hydroxylated α-Al2O3(0001), with 15.3 bridging OH per nm², band of the skeletal bend at C bonded to three C and Ru (the lower in wavenumber of 2 such; one mode per cell) at the reacting site after the step O-H* + Ru(EtCp)2 → O-Ru(EtCp)* + EtCpH, 1.4 nm² cell / r²SCAN+rVV10 (remark: the product may have lower forms) / relative contribution of the named vibration to the band 31 %
clean Ru(0001), band of the rock of CH3 bonded to Si (mixed with the rock of CH3 bonded to Ru and Si; the lower in wavenumber of 2 such; one mode per cell) at the reacting site before the step SiMe3* → SiMe2* + Me* (earlier: SiMe3(NMe2) dissociates at its bond to NMe2), cell area 1.0 nm² / r²SCAN+rVV10 (remark: not checked against measurements) / integrated IR absorption intensity per cell, polarised along the surface normal 1.5 km/mol
As-substituted ZnTe (F-43m, 1.56% As occupancy on the Te site, 2.8×10²⁰ cm⁻³), periodic dopant array, charge state q = 0, cell fixed to the undoped r2SCAN+rVV10 lattice, no SOC / TASK on r²SCAN geometries (remark: the same calculation in HSE06 missed its lab check) / calculated ΔEg (undoped host, same hole density, jellium background) 0.000 eV / increase in the optical gap ΔEg,opt (undoped host, equal hole density in jellium) 0.199 eV / optical effective mass of the undoped host with the same number of holes in a jellium background 0.508 m_0 / unscreened ħω_p (undoped host, same hole concentration in jellium) 0.869 eV
Ga vacancy (V_Ga) near the heterojunction of pseudomorphic In0.5Ga0.5As with InP(001), 5.2 Å from interface 1 on the In0.5Ga0.5As side, site with 4 As neighbors / HSE06 (remark: one site in one model; the defect moves or rebonds away from this site) / total spin moment in charge state +1 0.00 Bohr magnetons / shortest As-As distance across the vacancy in charge state +1 2.48 Å
α-cristobalite SiO2 (101) with silanol number αOH = 4.9 nm⁻² (single silanols), O atom (in C4H12NO3Si; bonded to O and Si) of the adsorbed product of the step O-SiH2(NHtBu)* + O3 → O-SiH(NHtBu)(OOOH)* (earlier: SiH2(NHtBu)2 binds at O-H and loses NHtBu as tBuNH2), surface concentration Γ = 0.61 nm⁻² / r²SCAN+rVV10 (remark: the product may have lower forms) / r(O-O) 1.46 Å / r(O-Si) 1.67 Å / height relative to the topmost heavy atom of the surface before adsorption 2.3 Å
reaction of [NiBr(H2O)5]⁺ with Br⁻ in water to give dissolved [NiBr2(H2O)4] and H2O / ωB97M-V/C-PCM//B3LYP-D4 with no outer waters (remark: the same calculation in ωB97M-V/SMD missed its lab check) / lg K for complex formation at 25 °C 2.7
surface reaction CH3CH2OH(ads) → CH3CH2O(ads) + H(ads) on Mo(110) precovered with 2.3 ethylcyclopentadienyl groups per nm², surface cell area 1.75 nm² / RPBE//rev-vdW-DF2 (remark: any barrier to entering the layer is left out) / transition-state energy relative to the gas-phase reactant 0.88 eV
AlN(10-10) surface with each top-layer Al capped by one NH2 and each top-layer N by one H, band of the rock of CH3 bonded to C (mixed with the rock of CH2 bonded to C and N; the lower in wavenumber of 2 such; 2 modes per cell) at the reacting site after the step N-H* + Hf(NEtMe)4 → N-Hf(NEtMe)3* + HNEtMe, cell area 0.9 nm² / PBEsol (remark: not checked against measurements; the product may have lower forms; rough, from few k-points) / in-plane infrared intensity Ix + Iy per cell 9.8 km/mol
amorphous Ga-Zn-O with Ga:Zn = 5:1, Ga atom (bonded to 4 O at 1.82 to 1.88 Å), non-defective cell, melt-quench realization 8 / HSE06 on r²SCAN geometries (remark: such values missed their lab check; a learned potential made the glass) / C_Q (e²qQ/h) of ⁷¹Ga 13.2 MHz
amorphous Ga2O3 (a-Ga2O3), Ga atom (bonded to 5 O; 3.75 Å from the defect) at an O vacancy (charge +2; the missing O was bonded to 3 Ga; nearest metals Ga at 2.0 Å, Ga at 2.2 Å, Ga at 2.6 Å, Ga at 3.1 Å and Ga at 3.4 Å) / r²SCAN (remark: not checked against measurements; a learned potential made the glass; without the cell's charged background, about 0.2 eV higher per unit of positive charge; with the core hole its sign may differ) / initial-state Ga 1s core-level binding energy shift relative to the Ga average in the defect-free film -0.02 eV / Ga 1s binding energy shift in the initial-state approximation, relative to the same atom without the defect 0.09 eV
diamond cubic Si (space group Fd-3m), Au on Si's site next to Bi on Si's site, charge +1, spin 3/2, about C3v symmetry, nucleus: Si with 3 Si at 2.34 Å and 1 Bi at 2.62 Å, 4.41 Å from the atom with the most spin, mean of 3 alike / HSE06 (remark: the ground state is unsure; the isotropic part lacks core polarization) / Fermi-contact hyperfine coupling a for silicon-29 -1.10 MHz / silicon-29 dipolar hyperfine coupling constant (A∥ − A_iso)/2 -2.43 MHz
N interface diffusion at the Mo(110) ∥ TaN(0001) CSL interface (WC-type TaN, Ta termination), surface cell ratio 15:14, misorientation 0.4°, ε1 = 1.4% and ε2 = -0.7% in TaN / r²SCAN (remark: this method missed its lab check; an idealized interface) / ΔE_sub of N relative to the most stable N state there 2.65 eV / interstitial N energy relative to the most stable N site there 0.00 eV